Simulation summary

MACE-MPA-0 (machine-learned potential) predicts that tetragonal NbO₄V (P4̄2₁m) has a B0 of 186 GPa.